Calculated properties

Within r2SCAN+rVV10, Ta2MoTe6 in C2/m is found to have an atomic volume of 27 Å3/atom.
Sr2MgI6 in C2/m was studied in PET-MAD-S 1.6+D3(BJ) (machine-learned potential), where its Hill shear modulus equals 5.99 GPa, its E_Hill equals 15.54 GPa and its VRH Poisson's ratio equals 0.296.
Within rev-vdW-DF2, HfSn2S4Se2 in P-3m1 is found to have an electron effective mass of 0.42 m0.
Within r2SCAN, Y4AuAsSe2 in P2/m (+1.6% uniaxial strain along [010]) is found to have an atomic volume of 25 Å3/atom.